Tl2SrPu3O12 [C2/m] / r2SCAN / computed energy band gap 1.07 eV
Y2Ag2Te3Se [Cm] / r2SCAN+rVV10 / bulk modulus K 50 GPa
CeGdZn₂As₂O₂ [#99] / r2SCAN / mean Bader effective charge QB of Ce 1.99 e / mean Bader effective charge QB of Gd 2.06 e / mean Bader effective charge QB of Zn 0.51 e / mean Bader effective charge QB of As -1.19 e / mean Bader effective charge QB of O -1.35 e
Ba₃InSb₂O₉ [#164] / r2SCAN / bulk modulus K 144 GPa
Sr₇HfN₆ [#60] / r2SCAN / computed minimum direct band gap with spin-orbit coupling 1.57 eV
PbNiF₆ [#148] / r2SCAN+U / ab-plane hole mass 13 mₑ / m*h,∥c 9.2 mₑ
Hf3NbFe8 [R3m] / r2SCAN / magnitude of ms(Hf) with SOC 0.51 μB / magnitude of ms(Nb) with SOC 0.82 μB / magnitude of ms(Fe) with SOC 2.45 μB / total ms (with SOC) 14.83 μB per formula unit
NaCd2InO4 [I-42m] / r2SCAN+SOC / spin-orbit-induced spin splitting in the valence band 0.00 meV / conduction-electron spin splitting 0.00 meV
sodium tetrafluoroaurate [#140] / r2SCAN / occupation n_5d per Au atom 8.6 / DOS-weighted average of E − E_VBM over occupied Au 5d states -2.81 eV / occupation n_2p per F atom 5.6 / DOS-weighted average of E − E_VBM over occupied F 2p states -2.97 eV
Mg2CrB6 [Pbam] / r2SCAN / distance between nearest boron atoms 1.72 Å / Cr–B nearest-neighbor distance 2.24 Å / Mg–B nearest-neighbor distance 2.42 Å
Rb₃CdSn₄ [#59] / r2SCAN / E_form -0.28 eV/atom
RbTlMgCl₆ [#149] / r2SCAN+rVV10 / E_form -1.69 eV/atom
Y₃Co₄Al₁₂ [#194] / r2SCAN / lightness (L*) 78 / a* value 1 / CIELAB yellow-blue coordinate b* 1 / CIE 1976 a,b chroma 1
C₂HN₃PbS [#61] / r2SCAN+SOC / spin-orbit-induced spin splitting in the valence band 0.00 meV / valence-band spin-splitting coefficient α 0.00 eV Å / conduction-electron spin splitting 0.00 meV / conduction band spin splitting parameter αc 0.00 eV Å
RbTlCl2F2 [Cmcm] / r2SCAN+rVV10 / m*_DOS (electrons) 0.64 mₑ / Nc at 300 K 1.3e+19 cm⁻³ / energy separation to the next conduction band 0.89 eV / hole effective mass 2.3 mₑ / valence band DOS mass 4.7 mₑ / effective density of states in the valence band at 300 K 2.5e+20 cm⁻³
Cs₂LiNiI₆ [#164] / r2SCAN+U+rVV10 / Ni 3d partial density of states at the Fermi level per eV per Ni atom 0.096 / I 5p partial density of states at the Fermi level per eV per I atom 0.57
Y6Mg23Co [Fm-3m] / r2SCAN / mean Bader effective charge QB of Y 1.35 e / mean Bader effective charge QB of Mg -0.23 e / mean Bader effective charge QB of Co -2.69 e
NaCuZn2Cl6 [C2/c] / r2SCAN+rVV10 / m*_DOS (electrons) 0.42 mₑ / Nc at 300 K 6.8e+18 cm⁻³ / energy separation to the next conduction band 1.21 eV / hole effective mass 25 mₑ / valence band DOS mass 15 mₑ / effective density of states in the valence band at 300 K 1.5e+21 cm⁻³
CaAlSn [#194], 119Sn Mössbauer resonance / r2SCAN / isomeric shift of Sn referred to CaSnO₃ or SnO₂ 1.80 mm/s / nuclear quadrupole splitting of Sn 0.53 mm/s / electric field gradient (EFG) Vzz at tin nuclei -6.39 ×10²¹ V/m² / (Vxx − Vyy)/Vzz at the Sn site 0.00
Ba4ZnTiTa2O12 [P4/mmm] / r2SCAN / occupation n_5d per Ta atom 2.4 / DOS-weighted average of E − E_VBM over occupied Ta 5d states -3.80 eV / occupation n_2p per O atom 5.1 / DOS-weighted average of E − E_VBM over occupied O 2p states -2.46 eV
C₁₂H₁₄Cl₂N₂O₈ [#2] / r2SCAN+rVV10 / modulus of the chlorine nuclear quadrupole coupling e²Qq/h 0.755 MHz / highest ν_NQR(Cl) 0.396 MHz
Rb2Bi(ClO4)5 [P-1] / r2SCAN / single-crystal elastic constant C45 1.9 GPa / single-crystal elastic constant C46 -0.9 GPa / single-crystal elastic constant C56 0.6 GPa
In₇SnBi₂ [#2] / r2SCAN+rVV10 / worst-axis ρ0λ 14.9 ×10⁻¹⁶ Ω m²
RbAgCeBr₅ [#15] / r2SCAN+U / Ag–Br nearest-neighbor distance 2.68 Å / Ce–Br nearest-neighbor distance 2.91 Å / Rb–Br nearest-neighbor distance 3.43 Å